First-principles data

NaIrF₆ in R-3, No. 148 | r²SCAN+rVV10 | V/N: 13.6 A^3/atom
Cs₂BaCd₂Se₄ in C2/m, No. 12, +2.4% strain applied along the [100] axis | GGA-PBEsol | energy difference ΔE with respect to the unstrained lattice: 2.400 meV/atom | uniaxial stress (tension positive): 0.920 GPa
CsNaPH in P3m1, No. 156 | rMGGAC | orientationally averaged effective hole mass (harmonic average): 1.622 m₀
Sr2Li3Al4Si in P-4m2, on the lattice of Sr2Zn3Al4Si | r²SCAN+rVV10 | calculated energy band gap: 0.00 eV
Ag₂PbGeS₂Se₂ in C2, No. 5 | DFT-LDA | electron effective mass m*: 0.41 m₀
AuCuInGaTe₄ in I-4, No. 82 | PET-OMat-S (machine-learned potential) | E_f: -0.26 eV atom⁻¹
shcherbinaite (vanadia), applied [010]–[100] shear of +1.5% | r²SCAN | mean nearest-neighbor separation: 1.686 Å | d_max from V to its first coordination shell: 2.028 Å
InTi2C in R3m | DFT-LDA | V/N: 14.4 A^3/atom
Ca₂Ni₃ in P-3m1, No. 164 | r²SCAN | lowest zone-center optical phonon frequency (negative if imaginary): 81.60 cm^-1
Mg3ZrIr4 in Im-3m | optB88-vdW | V/N: 15.8 A^3/atom
InSn in Pm-3m | PET-MAD-S 1.6 (machine-learned potential) (remark: without LO-TO splitting) | highest optical phonon frequency at Γ: 87 cm^-1
Nb2Se in P4/nmm | optB88-vdW | D(E) averaged from about 0.4 eV below to about 0.4 eV above EF: 0.594 states/eV per atom
La2OTe2 in Ibam | MACE-MPA-0 (machine-learned potential) | V/N: 28.3 A^3/atom
ZrAuCu4 in F-43m, +0.8% biaxial strain in the (111) plane | GGA-PBEsol (remark: without LO-TO splitting) | highest optical phonon frequency at Γ: 331 cm^-1
ordered Mg₀.₅Cd₀.₅S₀.₅Se₀.₅ in R3m, No. 160 | PET-OMAD-S (machine-learned potential) | V/N: 25.3 A^3/atom
Sb₂AsS₂ in C2/m, No. 12, 1 GPa | r²SCAN+D3(BJ) | d_max from S to its first coordination shell: 2.698 Å | volumetric strain: -2.882 %
Hf₂ZrGa₃Al₆ in Fmmm, No. 69, biaxial ε∥ = -0.8%, (001) plane | GGA-PBEsol | D(E) averaged from about 0.4 eV below to about 0.4 eV above EF: 0.316 states/eV per atom | energy difference ΔE with respect to the unstrained lattice: 2.041 meV/atom | ⟨σ∥⟩ (tension positive): -2.473 GPa
KCu₄P₃ in R-3m, No. 166 | HSE12s | D(E) averaged from about 0.2 eV below to about 0.2 eV above EF: 0.383 states/eV per atom
NaAg₂AlF₆ in R-3, No. 148 | r²SCAN | electron effective mass m*: 0.52 m₀
AgCuBi2S2Te2 in C2 | r²SCAN | lowest zone-center optical phonon frequency (negative if imaginary): 12.55 cm^-1
MgAgScTe₃ in Cm, No. 8 | PET-OMat-S (machine-learned potential) | Hill shear modulus: 5.64 GPa | modulus of elasticity (Hill average): 16.02 GPa | Voigt-Reuss-Hill Poisson ratio ν_VRH: 0.421 | polycrystalline longitudinal sound velocity: 3.042 km/s | transverse sound velocity vt of the polycrystalline aggregate: 1.123 km/s | elastic-constant Debye temperature TD: 116.4 K
KAlGeO₄ in I-4, No. 82, cell parameters taken from KAlSiO₄ | SOGGA11 | calculated Eg^dir: 4.770 eV
Rb₃SbSe₄ in I-43m, No. 217 | GGA-PBEsol | lowest zone-center optical phonon frequency (negative if imaginary): 44.18 cm^-1 | direction-averaged optical dielectric constant: 4.713 | orientationally averaged refractive index in the long-wavelength limit: 2.171 | birefringence n∥ − n⊥ relative to the optic axis: 0.000
ScPdP in F-43m | GGA-PBEsol (remark: without LO-TO splitting) | highest optical phonon frequency at Γ: 265 cm^-1